DFT results

When an O atom (bonded to 2 In and 1 Ga; 2.71 Å from the defect) at interstitial H (charge -1; as H on metal; nearest metals In at 1.8 Å, In at 2.0 Å, Ga at 2.8 Å, In at 3.0 Å and In at 3.6 Å) in amorphous In-Ga-O with In:Ga = 1:2 is calculated with HSE06 on r²SCAN geometries (remark: such values missed their lab check; a learned potential made the glass; usually not the lowest form at this charge; includes a lasting rearrangement of the glass), the ¹⁷O C_Q is 4.28 MHz.
When an O atom (bonded to 1 In and 2 Zn at 1.86 to 2.03 Å) in low-density a-InGaZnO4 (ρ = 4.75 g/cm³) (sample 4, generated by quenching, no defect introduced) is calculated with LAK on r²SCAN geometries (remark: such values missed their lab check; a learned potential made the glass), the ¹⁷O C_Q is 4.85 MHz.
When an O atom (bonded to 1 In and 4 Zn; to 1 In and 3 Zn without the defect; 2.86 Å from the defect) at an O vacancy holding one H (charge +1; as H on metal; the missing O was bonded to 1 In and 3 Zn; nearest metals Zn at 1.9 Å, In at 1.9 Å, Zn at 2.1 Å, Zn at 2.6 Å and Zn at 3.3 Å) in amorphous In-Zn-O with In:Zn = 1:1 is calculated with DFT (r2SCAN) (remark: such values missed their lab check; a learned potential made the glass), the ¹⁷O C_Q is -2.32 MHz and the asymmetry parameter of the nuclear quadrupole interaction is 0.82.
When an O atom (bonded to 3 In and 1 Ga at 1.91 to 2.21 Å) in amorphous In-Ga-Zn oxide (In:Ga:Zn = 4:1:1) (defect-free, quenched sample 1) is calculated with r²SCAN with semicore states (remark: such values missed their lab check; a learned potential made the glass), the ¹⁷O C_Q is 1.66 MHz.
We ran LAK on r²SCAN geometries on an O atom (bonded to 1 Ga and 2 Zn at 1.82 to 2.06 Å) in In-Ga-Zn oxide (amorphous, 1:3:2 metal atomic ratio) (sample 1, generated by quenching, no defect introduced) (remark: such values missed their lab check; a learned potential made the glass) and found that its ¹⁷O C_Q is 5.27 MHz.
We ran DFT (r2SCAN) on an O atom (bonded to 2 In and 2 Zn; 2.91 Å from the defect) at an O vacancy holding one H (charge +1; as H on metal; the missing O was bonded to 3 In and 1 Zn; nearest metals In at 2.0 Å, In at 2.4 Å, In at 2.5 Å, Zn at 2.9 Å and In at 3.4 Å) in In-Ga-Zn oxide (amorphous, 5:1:3 metal atomic ratio) (remark: such values missed their lab check; a learned potential made the glass; the structure isn't a minimum in HSE06) and found that its ¹⁷O C_Q is 2.66 MHz and its asymmetry parameter of the nuclear quadrupole interaction is 0.05.
When an O atom (bonded to 3 In at 2.05 to 2.26 Å) in amorphous In-Zn-O with In:Zn = 2:1 (sample 2, generated by quenching, no defect introduced) is calculated with r²SCAN with semicore states (remark: such values missed their lab check; a learned potential made the glass), the ¹⁷O C_Q is 4.74 MHz.
We ran HSE06 on r²SCAN geometries on an O atom (neighbours In at 2.15 Å (which has 5 O), In at 2.17 Å (5 O), In at 2.25 Å (5 O), In at 2.37 Å (6 O); 3.68 Å from the defect) at an O vacancy holding one H (charge -1; as H on metal; the missing O was bonded to 3 In; nearest metals In at 2.1 Å, In at 2.4 Å, In at 2.5 Å, In at 3.2 Å and In at 3.6 Å) in a-In2O3 (remark: such values missed their lab check; a learned potential made the glass; it may ionize in a larger cell; metals trap two of the electrons, and in HSE06 such forms are almost never as stable as charge +1; includes a lasting rearrangement of the glass) and found that its ¹⁷O C_Q is 3.40 MHz and its asymmetry parameter of the nuclear quadrupole interaction is 0.70.